HSE06 on r²SCAN geometries predicts that an O atom (bonded to 1 Ga and 2 Zn; 3.35 Å from the defect) at an O vacancy (charge 0; the missing O was bonded to 1 In, 1 Ga and 1 Zn; nearest metals Ga at 1.7 Å, Zn at 1.8 Å, In at 2.4 Å, Zn at 3.2 Å and In at 3.4 Å) in amorphous-phase InGaZnO₄ (remark: such values missed their lab check; a learned potential made the glass) has an oxygen-17 quadrupolar coupling C_Q of 6.13 MHz.